Simulation summary

## gaseous SbCl2(OMe), name: dichloro(methoxo)antimony
ωB97M-V//ωB97X-D3(BJ) results
antimony 5p content of the orbital containing the added electron in the relaxed negative ion: 77 %
chlorine 3p content of the orbital containing the added electron in the relaxed negative ion: 16 %
rms radius of the anion orbital holding the extra electron after geometry relaxation: 1.9 Å

## gaseous SbMe2(SMe), name: (methanethiolato)dimethylantimony
ωB97M-V//ωB97X-D3(BJ) results
antimony 5p content of the orbital containing the added electron in the relaxed negative ion: 62 %
sulfur 3p content of the orbital containing the added electron in the relaxed negative ion: 25 %
fraction of the relaxed anion's excess-electron orbital outside the occupied free-atom shells: 6 %
rms radius of the anion orbital holding the extra electron after geometry relaxation: 2.5 Å